Formula	Symmetry	Functional	Remark	Magnetization M [μB per atom]
LiHf3Rh4	P4/mmm	r2SCAN	-	0.00
CaFeSiO4	Pnma	r2SCAN+U	the magnetic order is undecided	0.57
KNaTe	Pnma	HSE06+D3	-	0.00
Mn$_2$B$_3$	Cmcm	r2SCAN+rVV10	the magnetic order is undecided	0.92
Dy$_2$MnIr$_3$	P6$_3$/mmc	r2SCAN	4f moments left out	0.00
MgTiN$_2$	Pnma	r2SCAN	-	0.00
Nd2CdSb4	P-4m2	r2SCAN+rVV10	4f moments left out	0.00
Pt$_7$Ge	I-42m	r2SCAN	-	0.00
Ni$_5$Cu$_6$	C2/m	r2SCAN	the magnetic order is undecided	0.17
Li$_2$Cd$_2$W$_2$O$_9$	P-3c1	HSE06	-	0.00
Nb$_6$Pd$_7$	R-3m	r2SCAN	the magnetic order is undecided	0.16
AgS2	Pa-3	r2SCAN+rVV10	-	0.00
Cu$_2$CdSnTeSe$_3$	Cm	r2SCAN+rVV10	-	0.00
Na$_2$Mn$_2$Si$_2$O$_7$	P2$_1$/c	r2SCAN+U	-	0.00
AgAl$_{31}$Sb$_8$As$_{24}$	R3m	r2SCAN+rVV10	-	0.00
SrPd$_5$Sb$_3$	Cmcm	r2SCAN	-	0.00